Q: What does ωB97X-D3(BJ) give for gaseous SiF3(OtBu)⁻ (doublet, in loosely held pieces, anion of: (tert-butoxy)trifluorosilane)?
A: The Hirshfeld charge on Si is 0.45 e, the Hirshfeld charge on each F atom is -0.24 e, the Hirshfeld ρs(Si) is 0.01 and the Hirshfeld Nα − Nβ for each F atom is 0.00.

Task: estimate the rev-vdW-DF2 result for SiOCH(CH2N(CH3)2)(CH3)* + Cl* formation from SiClOCH(CH2N(CH3)2)(CH3)* on (111)-oriented, Ni/Si-terminated NiSi.
Answer: stretched Si-Cl bond length in the TS geometry (bond breaking) 2.41 Å, imaginary frequency of the transition state (magnitude, rigid slab) 51 cm⁻¹, q_Bader(ads) at the TS -0.59 e and ΔE_ZPE‡ for the forward reaction -0.02 eV

Task: estimate the transition-state theory on r2SCAN+rVV10 (no better than guessing on published processes) result for the initial uptake of tricarbonyl(1,3-cyclohexadiene)ruthenium after the inhibitor (dimethylamino)trimethylsilane (100 Pa; a full layer wherever it stays) on Ru(0001) (clean) vs. a-SiO2 (4.1 OH nm⁻²) (partial pressure of the precursor: 10 Pa) (remark: this method missed its lab check on sticking probabilities; first steps on ideal surfaces, not a film's selectivity; one patch of a glass that a learned potential made; the limits are for a further step that takes 1 s or no time; the slab has a lower form; this approach missed its lab check on selectivity; uptake on Ru(0001) is rough; uptake on SiO2 is rough).
Answer: log10 uptake-rate ratio, Ru(0001) over SiO2, at 150 °C (lower bound) 23.7, log10 uptake-rate ratio, Ru(0001) over SiO2, at 250 °C (lower bound) 18.9, upper limit of the log10 uptake-rate ratio Ru(0001)/SiO2 at 150 °C 53.6 and upper limit of the log10 uptake-rate ratio Ru(0001)/SiO2 at 250 °C 43.3

Q: What does optB86b-vdW on r2SCAN geometries give for Ni migration by the vacancy mechanism in Rh (Fm-3m) (on Rh's site, paired with a vacancy of Rh) (remark: the same calculation in r2SCAN missed its lab check on differences between solutes)?
A: The Ea for diffusion, equilibrium cv is 3.63 eV and the activation energy of diffusion at a fixed vacancy concentration is 1.59 eV.

Task: estimate the rev-vdW-DF2 result for a coherent epitaxial Al layer on clean TiC(100) (remark: the same calculation in r2SCAN+rVV10 missed its lab check on wetting).
Answer: per-atom energy of deposited monolayer 1 relative to the unstrained bulk metal (negative if the film wets the substrate) -0.39 eV, energy per atom to add ML 2, referenced to strain-free bulk metal -0.11 eV, energy per atom to add ML 3, referenced to strain-free bulk metal 0.27 eV, formation energy of the first monolayer per unit area, from the bulk metal and the bare substrate -0.67 J/m² and −E_ads per atom for the first monolayer, relative to free atoms (positive = bound) 3.74 eV

Q: What does r2SCAN+rVV10 give for PCl3 adsorbed on Ir(111), with a quarter layer of O in fcc hollows (2×2) (coverage 0.98 per nm², intact) (remark: at best metastable, as a reacted form is lower in r2SCAN+rVV10)?
A: The substrate deformation energy E_def,sub is 0.32 eV, the energy cost of distorting the adsorbate from its free geometry to its adsorbed geometry is 0.01 eV, the interaction energy of adsorbate and substrate frozen in their adsorbed geometries is -2.66 eV, the Ec^nl contribution to E_ads is -0.57 eV, the ΔZPVE upon adsorption is 0.05 eV and the ω_max of the adsorbate (harmonic) is 528 cm⁻¹.

Task: estimate the r2SCAN+rVV10 result for In-substituted Al0.83Sc0.17N in the rocksalt structure (In cation-site fraction 12.5%) (fully relaxed Al34Sc8In6N48 supercell, one special quasi-random structure).
Answer: ECN(Al) 5.8, mean bond length at Al sites 2.061 Å, ECN(Sc) 5.9, mean bond length at Sc sites 2.170 Å, ECN(In) 5.9 and mean bond length at In sites 2.207 Å

Task: estimate the r2SCAN-D4/SMD//B3LYP-D4 result for the aqueous cleavage of the Ge-Ge bond of GeH(GeH3)(OH)-GeH3 (a cluster model of germanium) by HF (3 further explicit waters, etchant at 1 mol/L, direct path with no adduct) (remark: this method missed its lab check; the change with temperature is unreliable; ωB97M-V's barriers for Ge and SiGe are far above those from measured etch rates).
Answer: log₁₀(k_TST/s⁻¹) per bond (80 °C, [etchant] = 1 M) -7.4

Task: estimate the DFT (PBEsol) result for the band of the skeletal bend at N bonded to two C and two Ru (mixed with the skeletal bend at Ru bonded to N and 9 Ru; the 3rd highest in wavenumber of 3 such; one mode per cell) at the reacting site before the step NMe2* + H* → HNMe2 (earlier: HNMe2 dissociates at a bond to H) on bare (0001)-oriented Ru (in-plane cell area of 1.0 nm²) (remark: such values missed their lab check in r2SCAN+rVV10).
Answer: harmonic vibrational wavenumber ν̃ 305 cm⁻¹

Q: What does r2SCAN+rVV10//rev-vdW-DF2 give for CH3CH2OH on F-precovered Mo(110) (10.7 F/nm²) (in-plane cell area 1.12 nm²) (remark: the same calculation in rev-vdW-DF2 missed its lab check on clean surfaces; the layer has a lower arrangement that the search missed)?
A: The E_ads (negative if bound) is -1.30 eV and the ΔΔE_ads vs. clean surface (positive = weaker binding) is -0.23 eV.

Q: What does DFT (r2SCAN) give for the B_Si–As_Si complex in quartz (SiO2) (P3_221, #154) (net charge 0 e) (remark: such values missed their lab check)?
A: The initial-state O 1s core-level shift ΔEB with respect to the perfect crystal for the atom at 0.7 Å from the defect centre is 0.52 eV, the initial-state O 1s core-level shift ΔEB with respect to the perfect crystal for the atom at 2.0 Å from the defect centre is -0.74 eV, the O 1s binding energy shift from the defect-free crystal in the initial-state approximation, for one atom 2.4 Å from the defect centre (lower value of 2 site types at this distance) is -0.77 eV, the initial-state O 1s core-level binding energy shift relative to the pristine crystal for an atom 2.4 Å from the defect center (higher value of 2 inequivalent site types at that distance) is 1.33 eV, the initial-state O 1s core-level shift ΔEB with respect to the perfect crystal for the atom at 2.5 Å from the defect centre is -0.80 eV and the initial-state O 1s core-level shift ΔEB with respect to the perfect crystal for the atom at 2.7 Å from the defect centre is 1.33 eV.

Task: estimate the RPBE//r2SCAN+rVV10 result for the reaction Cl(surface) + HF(g) → F(surface) + HCl(g) on Si(111), with one Cl on each top Si atom, after replacing 5.2 Cl per nm² by F (1.15 nm² cell) (remark: r2SCAN+rVV10 missed its lab check on metals).
Answer: mean reaction energy between zero coverage and this coverage -0.30 eV and mean differential reaction energy over the coverage step from 2.6 per nm² to this coverage -0.27 eV

Task: estimate the hybrid DFT (HSE06) result for wurtzite Al0.67Sc0.33N with Be on 18.8% of the cation sites and compensating vacancies on 6.25% of the N sites (stress-free, one quasi-random Al23Sc16Be9N45 cell, single domain) (remark: the same calculation in r2SCAN+rVV10 missed its lab check).
Answer: d33 30.8 pm/V, d31 -10.8 pm/V, d15 -0.7 pm/V and clamped-film piezoelectric coefficient d33,f along c 15.92 pm/V

Task: estimate the hybrid DFT (HSE06) result for nitrogen substituting for oxygen in amorphous indium gallium oxide with In:Ga = 1:5 (in place of an O atom that had three Ga nearest neighbors at 1.84, 1.90 and 1.98 Å) (remark: a learned potential made the glass; not checked against measurements, and a related check on crystals missed; a single hole may be bound too weakly; one site in one model; includes a lasting rearrangement of the glass).
Answer: correlation energy U including structural relaxation -0.32 eV

Q: What does PBE0-D3(BJ)/SMD//B3LYP-D4 give for aqueous Al–O bond breaking by the HF2⁻ ion in a silicate of aluminum modeled as the cluster [Al(OH)3-OSi(OH)3]⁻ (3 additional explicit H₂O, etchant at 1 mol L⁻¹, path starting with binding of the new group at the metal center) (remark: this method missed its lab check; the change with temperature is unreliable; continuum solvation is poor at so high a charge; the metal has fewer neighbors than in many solids, so may react far more easily than its film; the metal may hold too few waters; ωB97M-V's barriers on metals are below measured ones; forms with a further bridge, which can be much lower, were left out)?
A: The log₁₀(k_TST/s⁻¹) per bond (80 °C, [etchant] = 1 M) is 5.8.

Task: estimate the RPBE on r2SCAN+rVV10 geometries result for a bare IrO2 (110) substrate (remark: the thin slab distorts).
Answer: vacuum work function 5.78 eV

Q: What does ωB97M-V/SMD//B3LYP-D4 give for the second intermediate in the aqueous oxidation of the Ge-Ge bond of GeF3-GeH3 (a cluster model of germanium) by peracetic acid (3 further explicit waters, etchant at 1 mol/L, multistep oxidation; at this point: with the bond broken and nothing in its place)?
A: The IAO charge on the central Ge atom is 1.01 e and the IAO atomic charge on the departing Ge atom is 0.83 e.

Q: What does DFT (r2SCAN) give for wz-ZnO with a cation-site Be concentration of 8.33% ((0001) film, +1% biaxial strain, one Zn44Be4O48 SQS) (remark: not checked against measurements)?
A: The ε11^S (static, ⊥ c) is 8.95 and the κ33 (static, fixed strain) is 9.82.

Task: estimate the HSE06 (partly with r2SCAN force constants) + T-matrix and Boltzmann transport result for Cu_i in bixbyite In2O3 (Ia-3, #206) (charge state +1, free-carrier scattering neglected, defect concentration 1 × 10²⁰ cm⁻³) (remark: the same calculation in r2SCAN missed its lab check on dopants that give free carriers; the defect's scattering is probably a little low).
Answer: loss of lattice thermal conductivity (LTC) at room temperature 38 % and additional thermal resistivity at room temperature 47 m K/kW

Task: estimate the ωB97X-D3(BJ) result for gaseous SH(NEt2)⁻ (doublet, in loosely held pieces, anion of: (diethylamido)hydridosulfur).
Answer: Hirshfeld charge on S -0.76 e and Hirshfeld ρs(S) 0.02

Q: What does RPBE on rescaled r2SCAN geometries give for B bound to the Al vacancy in Ni-Al compound NiAl (Pm-3m, #221) (B neighbouring 8 Ni and 6 Al, vacancy creation included, B from B2H6 precursor giving off H2, Al removed to its elemental phase) (remark: not checked against measurements)?
A: The solution energy E_sol excluding zero-point energy is 2.35 eV and the impurity solution energy after r2SCAN zero-point correction is 1.97 eV.

Q: What does DFT (r2SCAN) give for an oxygen vacancy close to the Si(001)–SiO2 interface in structural model 2 (0.2 Å from interface 1 on the amorphous SiO2 side) (remark: one site in one model; shallow levels aren't counted)?
A: The charge state stable for all Fermi levels in the Si band gap is 0.00 e.

Task: estimate the r2SCAN with HSE06 band edges result for B_i in ordered Hf0.5Zr0.5O2 (P2_1, #4) (ordered alloy) (remark: a lower state may be missing).
Answer: zero-phonon transition energy for hole capture by the q = +1 defect 3.82 eV, reorganisation energy λ for hole capture by a centre of charge +1 1.47 eV and luminescence band width at room temperature for capture of a hole by the defect with charge +1 0.86 eV

Task: estimate the LAK ΔSCF on r2SCAN geometries result for an O atom (neighbours Zn at 1.87 Å (which has 3 O), Zn at 1.95 Å (4 O), Ga at 2.04 Å (3 O); 2.96 Å from the defect) at an O vacancy (charge 0; the missing O was bonded to 1 In and 2 Ga; nearest metals Ga at 1.5 Å, In at 1.9 Å, Ga at 2.7 Å, Zn at 3.2 Å and Zn at 3.3 Å) in a-InGaZnO4 at a low density of 4.75 g/cm³ (remark: not checked against measurements; a learned potential made the glass).
Answer: EB(O 1s) − ⟨EB(O 1s, defect-free film)⟩ -0.07 eV